DFT results

formula & system & theory & remark & change in adsorption energy from the clean surface (positive if weaker) [eV] \\
\hline
MoO$_2$Cl$_2$ adsorbed on Mo(321) with a precoverage of 7.2 CO nm⁻² & A = 1.11 nm² & r²SCAN+rVV10//rev-vdW-DF2 & the same calculation in rev-vdW-DF2 missed its lab check on clean surfaces; the layer rearranges into a higher form than its reference, and a lower one may exist; it may split as it lands; an adsorbed state may be short-lived & 2.06 \\
Ir(MeCp)(cod) adsorbed on Ir(211) precovered with 7.7 NH per nm² & 1.82 nm² cell, cod: 1,5-cyclooctadiene & RPBE//rev-vdW-DF2 & the same calculation in rev-vdW-DF2 missed its lab check on clean surfaces; an adsorbate's ring lies on the surface, and has nearly left its metal; it binds differently on the clean surface & 1.61 \\
atomic N adsorbed on Ru(0001) precovered with 1.9 chd per nm² & 1.59 nm² cell, chd: 1,3-cyclohexadiene & rev-vdW-DF2 & this method missed its lab check on clean surfaces; the clean surface's cell may differ in width & 0.08 \\
H2 adsorbed on Rh(211) precovered with 2.2 acac per nm² & 1.78 nm² cell, acac: acetylacetonate & rev-vdW-DF2 & this method missed its lab check on clean surfaces; it may split as it lands; the clean surface's cell may differ in width & 0.38 \\
SiH3SiH2 adsorbed on Si-terminated TaSi2(10-12) precovered with 11.8 Si per nm² & 1.53 nm² cell & optB88-vdW//rev-vdW-DF2 & the same calculation in rev-vdW-DF2 missed its lab check on clean surfaces; the clean surface was searched harder than the layer & 0.01 \\
SiH$_3$N(CH$_3$)$_2$/Si-terminated NiSi$_2$(111) with an Cl precoverage of 8.7 nm⁻² & A = 1.15 nm² & r²SCAN+rVV10//rev-vdW-DF2 & the same calculation in rev-vdW-DF2 missed its lab check on clean surfaces; the surface itself rearranges; it binds differently on the clean surface & 0.68 \\
SiH$_3$SiH$_2$/Si-terminated Mo$_3$Si(110) with an Br precoverage of 7.4 nm⁻² & A = 1.35 nm² & RPBE//rev-vdW-DF2 & the same calculation in rev-vdW-DF2 missed its lab check on clean surfaces; the layer rearranges into a higher form than its reference, and a lower one may exist; an adsorbed state may be short-lived; an adsorbate has partly split & 2.37 \\
CH$_3$ adsorbed on a CoSi$_2$(111) slab, Si-terminated and precovered with 3.4 EtCp per nm² & A = 1.49 nm² & r²SCAN+rVV10//rev-vdW-DF2 & the same calculation in rev-vdW-DF2 missed its lab check on clean surfaces; the layer has a lower arrangement that the search missed; the clean surface's cell may differ in width & 0.18 \\
MoO$_2$Br$_2$ adsorbed on the silicon-terminated (112) face of tetragonal MoSi$_2$ already covered with 6.5 bromine atoms per square nanometer & A = 1.24 nm² & rev-vdW-DF2 & this method missed its lab check on clean surfaces; the surface itself rearranges; it may split as it lands; an adsorbed state may be short-lived; the layer has a lower arrangement that the search missed & 1.11 \\
TiCpCl3 adsorbed on Al-terminated Al3Ti(110) precovered with 7.1 CH3 per nm² & A = 1.4 nm² & rev-vdW-DF2 & this method missed its lab check on clean surfaces; an adsorbed state may be short-lived; the layer has a lower arrangement that the search missed; the layer is metastable; it binds differently on the clean surface & 0.46 \\
Ru(acac)2(CO)2 adsorbed on Al-terminated RuAl(100) precovered with 4.3 C2H5 per nm² & 1.61 nm² cell, acac: acetylacetonate & optB88-vdW//rev-vdW-DF2 & the same calculation in rev-vdW-DF2 missed its lab check on clean surfaces; it binds differently on the clean surface & 2.89 \\
Al(CH3)2Cl adsorbed on Al-terminated γ-TiAl(110) precovered with 8.8 CH3 per nm² & 1.37 nm² cell & RPBE//rev-vdW-DF2 & the same calculation in rev-vdW-DF2 missed its lab check on clean surfaces; the surface itself rearranges; the layer rearranges into a lower form than its reference; an adsorbed state may be short-lived; the layer has a lower arrangement that the search missed; the search may have missed a lower arrangement of the layer; may include a further rebuilding of the surface; the layer is metastable; it binds differently on the clean surface & 2.00 \\